tetragonal ditungsten nitride in I4_1/amd, #141, isolated [110] nanowire with a diameter of 0.48 nm, made, 9 atoms per repeat, as W6N3, 300 K, current along the wire | PBEsol + non-self-consistent spin-orbit coupling on rescaled r2SCAN geometries (remark: not checked against measurements; partly reconstructed from the ideal cut; functionals differ widely on its moments) | ballistic electrical conductance for a chemical potential shift of -0.2 eV 1.68 G₀ | ballistic electrical conductance for a chemical potential shift of -0.1 eV 1.06 G₀ | ballistic electrical conductance for a chemical potential shift of +0.1 eV 1.13 G₀ | ballistic electrical conductance for a chemical potential shift of +0.2 eV 0.424 G₀
the transition state of the gas-phase oxidative addition MoHCp(CO)2 + Si2H6 → MoH(SiH3)2Cp(CO)2, singlet path | ωB97X-D3(BJ) | breaking-bond distance r(Si–Si) 2.37 Å | Mayer bond-order index for the dissociating Si-Si bond 0.80 | Mo-Si distance of the shorter forming bond 2.81 Å | Mayer bond order of the shorter incipient Mo-Si bond 0.34 | length of the longer forming Mo–Si bond 3.02 Å | Mayer bond order of the longer forming Mo–Si bond 0.26